Computed values

CaIn4SnS8 [R3m] by hybrid DFT (HSE06) -> computed band gap Eg 0.00 eV
Ni2PaO6 [C2/m] by hybrid DFT (HSE06) -> computed band gap Eg 0.00 eV
Cu2Ga3 [C2/c] by DFT (r2SCAN) -> computed band gap Eg 0.00 eV
FeCm2SbO7 [Imma] by hybrid DFT (HSE06) -> computed band gap Eg 3.17 eV
Sn6Te3SeS2 [C2/m] by hybrid DFT (HSE06) -> computed band gap Eg 0.00 eV
Eu4NiTi3O12 [P-1] by hybrid DFT (HSE06) -> computed band gap Eg 0.14 eV
CuHgUI6 [C2] by hybrid DFT (HSE06) -> computed band gap Eg 0.27 eV
Ag3PdCl7 [Cm] by hybrid DFT (HSE06) -> computed band gap Eg 1.09 eV